DFT results

[LAK] SnPtSSe3 [Cm]: m_e* = 0.49 m₀
[DFT-r2SCAN] CsRbSrH4 [Cmcm]: m_e* = 0.78 m₀
[DFT-r2SCAN] AlSiO3 [P-31m], uniaxial [1-100] strain of -1% (remark: doubtful): m_e* = 2.41 m₀
[DFT (LDA)] Mg2PbZnS4 [P3m1]: m_e* = 0.69 m₀
[DFT-PBEsol] TiSiC2 [P6_3mc], uniaxial [11-20] strain of +0.75% (remark: doubtful): m_e* = 0.66 m₀
[DFT-r2SCAN] Y2Al3BN6 [R3] (remark: doubtful): m_e* = 0.37 m₀
[DFT-r2SCAN] Cd4MgHgBe2Te8 [Imm2]: m_e* = 0.13 m₀
[DFT-r2SCAN] ordered Rb1.5K0.5CuSb [Pm]: m_e* = 0.45 m₀